DFT results

Calculations on an O atom (bonded to 2 In and 1 Ga at 1.84 to 2.16 Å) in non-crystalline In–Ga–Zn oxide with [In]:[Ga]:[Zn] = 2:1:1 (undefected host, quenched structure no. 2) with LAK on r²SCAN geometries (remark: such values missed their lab check; a learned potential made the glass) yield a ¹⁷O C_Q of 4.81 MHz.
Calculations on EtI adsorbed on TiN(111), with a full layer of O in the places of the next N (coverage 1.08 per nm², intact) with rev-vdW-DF2 (remark: not checked against measurements; an idealized termination) yield an energy of adsorption, negative when adsorption is favorable of -0.35 eV.